Calculations on monoclinic GaPdY$_{2}$ (P2$_{1}$/m, No. 11) with r²SCAN yield a magnetic moment of 0.00 μ_B/atom.
Calculations on tetragonal BiMgCa (I4/mmm, No. 139) with Meep, on r2SCAN+rVV10 yield a dense L/S contrast of the mask of 92.8 % and a reticle-induced offset in best focus between two pitches of 15.1 nm.
Calculations on orthorhombic BaRb$_{2}$O$_{2}$ (Pbcn, No. 60) with PBE0 yield a magnetic moment of 0.00 μ_B/atom.
With r²SCAN, we obtain for the (001) facet of monoclinic OsTh$_{3}$Te$_{2}$ (C2/m, No. 12) a surface formation energy of 0.81 J/m².
Calculations on orthorhombic ZnMg$_{2}$O$_{3}$ (Immm, No. 71) (temperature: 300) with HSE06 yield a lattice thermal conductivity along the most conductive direction at room temperature from the Boltzmann transport equation with HSE06 of 18.94 W m⁻¹ K⁻¹, an average isotopically pure lattice thermal conductivity at room temperature (BTE, HSE06) of 17.08 W m⁻¹ K⁻¹, a τ$_{4ph}$⁻¹/τ$_{tot}$⁻¹ for heat-carrying phonons at room temperature (HSE06, Boltzmann equation) of 9.5 %, a thermal-conductivity-weighted median phonon mean free path at room temperature from HSE06 BTE calculations of 193.0 nm, a lattice thermal conductivity along the a axis at room temperature from the Boltzmann transport equation with HSE06 of 18.94 W m⁻¹ K⁻¹ and a bb component of the lattice thermal conductivity tensor at room temperature (BTE with HSE06 force constants) of 15.12 W m⁻¹ K⁻¹.
With the Bethe-Salpeter equation for an X-ray absorption spectrum (on r2SCAN's bands), we obtain for RbSr(CO3)F (P-6m2) a BSE absorption cross-section at the first C K-edge peak of 8.90 Mb.
With Boltzmann equation in PET-MAD, on a structure that the potential relaxed and DFT didn't, we obtain for tetragonal Ga$_{2}$CdS$_{4}$ (I$\bar{4}$, No. 82) (temperature: 300) an average lattice thermal conductivity at room temperature from the Boltzmann transport equation with a machine-learned potential of 7.32 W m⁻¹ K⁻¹, a BTE-calculated κ$_{latt}$ in the direction of easiest heat flow at room temperature (ML interatomic potential) of 7.44 W m⁻¹ K⁻¹, a lattice thermal conductivity along the least conductive direction at room temperature (BTE, machine-learned potential) of 7.26 W m⁻¹ K⁻¹, a ratio of maximum to minimum directional lattice thermal conductivity at room temperature from the Boltzmann transport equation with a machine learning interatomic potential of 1.02, an isotopically pure mean κ$_{L}$ at room temperature (MLIP, BTE) of 7.53 W m⁻¹ K⁻¹ and a mean frequency-normalised phonon linewidth at room temperature from MLIP-based Boltzmann transport of 1.10 %.
With r²SCAN, we obtain for zinc-blende BeS (F-43m) a maximum directional lattice thermal conductivity at room temperature from the Boltzmann transport equation with r2SCAN of 149.84 W m⁻¹ K⁻¹.